Simulation summary

Q: What does HSE06-D3(BJ) on r2SCAN+rVV10 geometries give for a parallel bilayer of MoSi2N4 midway between AbBcBbA BcCaCcB and AbBcBbA CaAbAaC stacking (stacking sequence read from the bottom up, capital letters denote anions) (remark: not checked against measurements; sensitive to the layer spacing, which this method didn't relax)?
A: The energy relative to AbBcBbA BcCaCcB stacking is 17.11 meV per unit cell.

Q: What does DFT-LDA give for a parallel bilayer of WSi2N4 midway between AbBcBbA BcCaCcB and AbBcBbA CaAbAaC stacking (stacking sequence read from the bottom up, capital letters denote anions) (remark: not checked against measurements)?
A: The energy relative to AbBcBbA BcCaCcB stacking is 9.97 meV per unit cell and the vertical distance between the nearest atomic planes of adjacent layers is 3.108 Å.

Q: What does DFT-LDA give for a parallel bilayer of WSi2N4 on MoSi2N4 in AbBcBbA AbBcBbA stacking (sites lettered from the bottom, anions in capitals, strained to a common lattice) (remark: not checked against measurements)?
A: The energy relative to AbBcBbA BcCaCcB stacking is 41.49 meV per unit cell, the vertical distance between the nearest atomic planes of adjacent layers is 3.622 Å and the electrostatic potential offset between vacuum plateaus (top minus bottom) is 1.2 mV.